Simulation summary

HSEsol run on Ba2SrCaTi4O12 in Imm2 (remark: doubtful: it includes the strain energy of another functional's geometry) finished: enthalpy of mixing ΔH_mix from the Cm end members BaSrTi2O6 and BaCaTi2O6 = 0.771 meV atom⁻¹